Simulation summary

- Tl2NbIO6 [R3m, #160]: SevenNet-l3i5 (machine-learned potential) formation energy -1.2 eV/atom
- Zr2VB4 [Immm, #71]: r2SCAN meta-GGA volume 11 Å³/atom
- KBa2BiO5 [Immm], -1% biaxial strain in the (010) plane: MN12-SX theoretical band gap 3.1 eV
- MgCdTe2 [P-4m2, #115], (001) biaxial strain, ε = +3%: DFT (PBEsol) lowest optical phonon at the zone centre (negative if imaginary) 42.56 cm⁻¹, mean lattice thermal conductivity at 300 K 5.376 W/(m K), lattice thermal conductivity across the c axis at 300 K 5.676 W/(m K), lattice thermal conductivity along the c axis at 300 K 4.777 W/(m K), mean lattice thermal conductivity at 300 K with a single isotope of each element 5.485 W/(m K)